First-principles data

* delafossite CuInO2, Ca_In defect, 1 out of 7: PBEsol+U calculated maximum gap around the Fermi energy 0.969 eV, calculated gap between the highest occupied and lowest unoccupied levels 0.000 eV
* thortveitite (Sc2Si2O7) (space group C2/m): vdW-DF-cx calculated maximum gap around the Fermi energy 4.363 eV, calculated gap between the highest occupied and lowest unoccupied levels 4.363 eV
* SrCaSiO4 (space group P21/m), Al_Si defect, 1 out of 4: GW (G0W0@r2SCAN) calculated maximum gap around the Fermi energy 4.151 eV, calculated gap between the highest occupied and lowest unoccupied levels 2.355 eV
* SrRuCoO6 (space group P312), Ru_i^× defect, 27-atom supercell: HSE03 calculated maximum gap around the Fermi energy 0.389 eV, calculated gap between the highest occupied and lowest unoccupied levels 0.288 eV, net μ_spin per cell 3 μ_B, largest single-site spin moment (m_max) 1.927 μ_B